crystal; symmetry; case; method; strain normal to the (0001) plane [%]
WSeTe; #187; -0.5% (0001) biaxial strain; rev-vdW-DF2; 0.237
4H-barium ruthenate; #194; +1% (0001) biaxial strain; DFT (PBEsol); -0.618
PbSi4C2Ge3; #160; -2.4% (0001) biaxial strain; rev-vdW-DF2; 1.115
MoSi2C3; #156; +1.5% (0001) biaxial strain; DFT (PBEsol); -0.691
CoNaCs2F6; #166; +0.5% (0001) biaxial strain; DFT (PBEsol); -0.367
PtRh5B6; #155; -0.5% (0001) biaxial strain; DFT (PBEsol); 0.792
21R-SiC; R3m; -1.6% biaxial strain in the (0001) plane; DFT (PBEsol); 0.350
ordered In0.5Al0.5P; #156; +0.5% (0001) biaxial strain; DFT (PBE); -0.243
Co3RuSi4; #146; +0.75% (0001) biaxial strain; DFT (PBE); -0.586
Nb2W; #164; -0.5% (0001) biaxial strain; DFT (PBE); 0.761
MoN; P63/mmc; -1% biaxial strain in the (0001) plane; DFT (LDA); 0.573
FeCo; #187; -0.5% (0001) biaxial strain; DFT (PBE); 0.442
AlBN2; #156; -1.5% (0001) biaxial strain; DFT (PBEsol); 0.526
ZnCdSrAs2; #156; +3% (0001) biaxial strain; DFT (PBEsol); -2.195
ordered Zn0.5Cd0.5Te; #160; +1.5% (0001) biaxial strain; DFT (PBE); -0.965
ordered PbSe0.5Te0.5; #166; -1% (0001) biaxial strain; DFT (PBEsol); 1.068
ordered ZnS0.5Se0.5; #156; -3.6% (0001) biaxial strain; DFT (r2SCAN); 2.288
Al2GaInO6; #146; -2.4% (0001) biaxial strain; DFT (PBEsol); 1.721
In4PAsSb2; #160; +2% (0001) biaxial strain; DFT (PBEsol); -1.206
BaSrTi2O6 (BST50); #160; -2% (0001) biaxial strain; DFT (PBE); 0.819
CrSe2 (chromium diselenide); #194; +2% (0001) biaxial strain; rev-vdW-DF2; -1.079
R8 silicon; -; -1% (0001) biaxial strain; DFT (PBEsol); 0.631
alpha-Ti; P63/mmc; +0.8% biaxial strain in the (0001) plane; DFT (PBEsol); -0.691
SnReS2Se2; P3m1; +1.5% biaxial strain in the (0001) plane; PBE+D3(BJ); -0.868